DFT results

Calculations on Ti substituting for Si at the (112)[1-10] symmetric tilt grain boundary in C11b MoSi2 (one solute atom per 0.82 nm²) with RPBE (remark: not checked against measurements; the solute relaxes over 1 Å off that site) yield an E_seg at the most stable segregation site, relative to a substitutional site in bulk MoSi₂ (negative if bound) of -1.30 eV.
With r2SCAN, we obtain for Al at the Σ7 (111) twist grain boundary in fcc Cu (0.86 solute atoms per nm²) (remark: this method missed its lab check) a segregation energy at the most stable site, relative to the most stable site in bulk Cu (negative = bound) of -0.08 eV.
Calculations on a ligand-exchange intermediate for MoO₂Cl₂(g) + AlH₃(g) → MoH(O)₂Cl(g) + AlH₂Cl(g) (singlet, with both the old and the new bonds) with PW6B95-D3(BJ)//ωB97X-D3(BJ) (remark: not checked against measurements) yield a ΔH_298 with respect to the isolated reactants of -94.7 kJ mol⁻¹.
Calculations on the reaction Ru(tmm)(CO)3 → Ru(tmm)(CO)2* + CO (Ru(tmm)(CO)3 = tricarbonyl(trimethylenemethane)ruthenium) at a full inhibitor layer of butanoic acid (bound by nPrCOOH + OH* → C4H7O2* + H2O; 0.7 per nm²) on model SiOCH: methylated a-SiO₂, 2.8 Si-CH₃ nm⁻², 1.4 OH nm⁻² (1.45 nm² cell) with rev-vdW-DF2//r2SCAN+rVV10 (remark: not checked against measurements; one patch of a glass that a learned potential made; the slab may have a lower form) yield a reaction energy from the separated reactants to the adsorbed products of 0.96 eV and a reaction energy to the fully separated products, referenced to the separated reactants of 1.13 eV.
Calculations on electron-impact ion-pair formation from gas-phase SiHClI₂ giving SiClI₂⁺ and H⁻ with ωB97M-V//ωB97X-D3(BJ) (remark: not checked against measurements) yield a 0 K thermochemical threshold energy of 10.26 eV.
With rev-vdW-DF2, we obtain for HCO* → CH* + O* on Al/Ni-terminated NiAl(110) a stretched C-O bond length in the TS geometry (bond breaking) of 1.73 angstrom, a ν‡ (magnitude of the imaginary frequency, fixed slab) of 449 cm^-1, a Q_ads^TS (Bader, net) of -1.77 e and a zero-point energy correction to the forward activation energy of -0.06 eV.
Calculations on ZrRhGa (space group P6̄2m) (r2SCAN structure) with r2SCAN+SOC + Boltzmann transport with a constant mean free path (remark: not checked against measurements) yield a transverse orbital magnetoresistance Δρ/ρ at Bλ = 100 T nm (averaged over three axes) of 1.4 %, a transverse orbital magnetoresistance Δρ/ρ at Bλ = 1000 T nm (averaged over three axes) of 43 %, an orbital Δρ/ρ (B ∥ I, three-axis average, Bℓ = 100 T nm) of 0.50 % and an orbital Δρ/ρ (B ∥ I, three-axis average, Bℓ = 1000 T nm) of 12 %.
With B3LYP-D4/C-PCM with no outer waters, we obtain for the neutral complex [ZrBr(OH)₃(H₂O)₂] in water (distorted octahedral, singlet) a length of the O–H bond to the most positive H atom of 0.971 angstrom, a ZPE of 220.9 kJ mol⁻¹ and a number of atoms directly bonded to the zirconium atom of 6.